r2SCAN gives brookite titanium(IV) oxide (Pbca) a lattice constant a of 5.151 Å, a lattice constant b of 9.195 Å, a lattice constant c of 5.459 Å, a density of 4.104 g/cm³, a mean distance to the nearest neighbour of 1.889 Å and a shortest distance from O to its first shell of neighbours of 1.871 Å. When it is measured, a = 9.19 Å (oP24, on the paper's own axes) and the density is 4.12 g/cm³ (brookite, X-ray).
r2SCAN predicts that TaIr (Pnma) has a density of states within about 0.2 eV of the Fermi level of 0.409 states/eV per atom.
PBEsol predicts that Lu2Ba3S6 (I4/mmm) has an onset of strong absorption (10 per μm) of 2.893 eV, a reflectance at 589 nm of 22.75 %, a refractive index at 589 nm of 2.821, an extinction coefficient at 589 nm of 0.086, a refractive index at 193 nm of 2.088 and an extinction coefficient at 193 nm of 1.531.
PBEsol predicts that BiMnF6 (R-3) (remark: doubtful: it relaxed to a cell whose proportions differ from the given one's by over 8%) has a calculated band gap of 0.00 eV.
optPBE-vdW gives Ge4SnSe2Te3 (R-3m) a volume of 27.0 Å³/atom.
r2SCAN predicts that Sr3WO6 (C2/m) (-1% biaxial strain in the (010) plane) has a mean electron effective mass of 1.00 m_e.
MACE-MPA-0 (machine-learned potential) gives Al5Cu2Ta (I4/mmm) (remark: without LO-TO splitting) a highest zone-center phonon frequency of 330 cm-1.
r2SCAN+rVV10 predicts that Ag2CaS2 (P-3m1) (pressure: 20 GPa) has an onset of strong absorption (10 per μm) of 3.487 eV, a reflectance at 589 nm of 24.50 %, a refractive index at 589 nm of 2.947, an extinction coefficient at 589 nm of 0.182, a refractive index at 193 nm of 2.070 and an extinction coefficient at 193 nm of 1.798.